DFT results

Crystal; System; Functional; Remark; Arrhenius parameter Ea for the rate constant from the adsorbed state at 250 °C [eV]; Decadic logarithm of the rate coefficient in s⁻¹ for reaction out of the adsorbed state at 250 °C; log10(k_−1/s⁻¹) for the reverse step at 250 °C; log10 γ (γ = reaction probability per collision) at 250 °C
dried amorphous SiO2, with strained, exposed Si and 1.4 free OH per nm²; reaction SnCl4 → SnCl3* + Cl* (opening one of the surface's Si-O bonds), 1.45 nm² cell, gas at 10 Pa; transition-state theory on ωB97M-V//r2SCAN+rVV10; "r2SCAN+rVV10 missed its lab check on sticking probabilities; an unconfirmed saddle; one patch of a glass that a learned potential made; the slab has a lower form; with estimated vibrations"; 0.65; 6.9; -8.3; -2.4